Computed values

crystal & space group & expt. & functional & vertex-corrected QSGW band gap [eV] & minimum direct band gap from QSGW with vertex corrections [eV] \\
\hline
CdInSbTe & R3m, no. 160 & - & QSGW with the vertex & 1.01 & 1.01 \\
chalcopyrite silver gallium selenide & - & band gap 1.8 eV & QSGW with the vertex & 1.76 & 1.76 \\
N$_2$WY & P$\bar{1}$, no. 2 & - & QSGW with the vertex & 0.58 & 0.84 \\
O$_4$Sc$_2$Zn & C2/m, no. 12 & - & QSGW with the vertex & 6.20 & 6.20 \\